RuFeTe₄ [P2/m, monoclinic] / r2SCAN + spin-orbit coupling (remark: The undoped crystal's own electrons and holes change the coefficient by 10 μV/K or more up to 10¹⁹ per cm³ at 600 K and up to 10²⁰ at 900 K, and the second set's often at heavier doping and lower temperature too. Those values hang on the gap, and on giving electrons and holes the same relaxation time. r2SCAN usually makes a gap too narrow) / electrical conductivity divided by relaxation time (undoped, third-best conducting axis, 300 K): 0.00072 ×10¹⁸ per Ω m s / electrical conductivity divided by relaxation time (undoped, third-best conducting axis, 600 K): 0.11 ×10¹⁸ per Ω m s / electrical conductivity divided by relaxation time (undoped, third-best conducting axis, 900 K): 0.80 ×10¹⁸ per Ω m s